Calculations on the ligand transfer F* + GeCl4 → Cl* + GeFCl3, which hands Cl to the added Al atom (originally bonded to 5 F) on α-AlF3(01-12) decorated with a single added AlF3 unit (1.92 nm² supercell) with ωB97M-V//r²SCAN+rVV10 (remark: r2SCAN+rVV10 missed its lab check on barriers; a higher saddle may lie on the way; a lower path may exist; the barrier may be largely the molecule's release from another site; the product has a lower form) yield an overall barrier (largest rise from any state to a later one, desorption included) of 1.47 eV.